Simulation summary

Ge3N4 [P63/m], β-Si3N4-type structure, in tension along [10-10], other stresses relaxed | r²SCAN (remark: past the peak, where the crystal may have given way) | distance between the Ge-N neighbours that the load stretches most (at 23.1% tensile strain) 2.192 Å